DFT results

tetragonal Mg3Pt12Au (space group #123) was studied in r2SCAN, where its lattice constant a equals 3.947 Å and its c equals 15.73 Å.
Within HSE06, a (111) slab of PdIn2 (about 7 Å thick, with Cd for the outermost In) is found to have a theoretical band gap of 0.00 eV.
Within optB88-vdW, In substituting for Sc (5-fold site) in Sc5Te3 (space group P-31m) (1 in 30) is found to have a mean density of states in a window of roughly ±0.4 eV centred on E_F of 0.874 states/eV per atom.
A neutral vacancy on the cadmium sublattice (V_Cd) (site 3 of 6) in orthorhombic ordered CdSe0.5Te0.5 (space group #25) (24-atom cell, from the pure elements) was studied in r2SCAN (remark: doubtful: the cell, or its vacuum, may be too small for this result), where its E_f equals 2.71 eV.
Within PET-OMAD-S (machine-learned potential), monoclinic Ba3Zn2P4 (space group #12) is found to have a modulus of rigidity (Hill average) of 29.61 GPa, a Hill Young's modulus E_H of 73.02 GPa, a Poisson's ratio (Voigt–Reuss–Hill average) of 0.233, a speed of sound (longitudinal, polycrystalline) of 4.157 km/s, a transverse wave speed c_T in a polycrystalline solid of 2.453 km/s and a Debye temperature from elastic constants of 276.7 K.
Within vdW-DF-cx, the (0 1 0) surface of orthorhombic Nb3MoRu (space group #63) (16.1 Å film) is found to have a theoretical band gap of 0.00 eV.
Within PBEsol, Al substituting for In in Cu3In (space group C2/m) (1 in 8) is found to have a mean density of states in a window of roughly ±0.4 eV centred on E_F of 0.284 states/eV per atom.
A neutral vacancy on the carbon sublattice (V_C) (next to 3 Si and 1 W) in trigonal WSi2C3 (space group #156) (24-atom cell, from the pure elements) was studied in LDA (remark: doubtful: it includes the strain energy of another functional's geometry), where its E_f equals 1.97 eV.
Within HSE06, a (001) slab of EuCrO3 (about 8 Å thick) (remark: not the ground state) is found to have an ionization potential of 5.64 eV.
Within r2SCAN, the (11-20) surface of rhombohedral Ti3InS6 (space group #148) (8.7 Å film) is found to have a theoretical band gap of 0.00 eV.
triclinic In2Ga2Al2N3AsP2 (space group #1) was studied in HSE06, where its mean density of states in a window of roughly ±0.4 eV centred on E_F equals 0.064 states/eV per atom.
The (0 1 0) surface of monoclinic Y4Co4Ga (space group #12) (6.0 Å film) was studied in HISS, where its magnetic moment per atom equals 0.50 μB per atom.
Within HSE06, cubic Sc5CuSe8 (space group #216) is found to have a theoretical band gap of 1.93 eV.
Within PBEsol, Nb2Rh2InSb (space group I-42d) (remark: doubtful: the gap is so narrow that the bands may be inverted) is found to have an average electron effective mass of 0.20 m_e.
Within HSE06, the (0 0 1) surface of orthorhombic KCuS (space group #62) (9.3 Å film) is found to have a theoretical band gap of 2.18 eV.
Within PET-OMat-S (machine-learned potential), Hf2MoRu (space group P4/mmm) is found to have a compression modulus of 176 GPa.